Crystal  Symmetry  System  Functional  Result
AlSc2YN4  I4/mmm  -2.4% uniaxial strain along [001]  GGA-PBE  lattice parameter a 4.646 Å; c-axis lattice parameter 8.620 Å; mass per unit volume 4.673 g/cc; average nearest-neighbor distance 2.109 Å; shortest bond length from Y to its first coordination sphere 2.323 Å; first-shell Y bond distance (max.) 2.334 Å
RhCo  P4/mmm  -  GGA-PBE  mass per unit volume 10.58 g/cc; average nearest-neighbor distance 2.605 Å
VNb2TaO10  Pm  -  r²SCAN  calculated bandgap energy 1.79 eV
NbS2Cl2  C2/m  -1.2% uniaxial strain along [001]  HSE06@PBE  calculated smallest direct gap 2.258 eV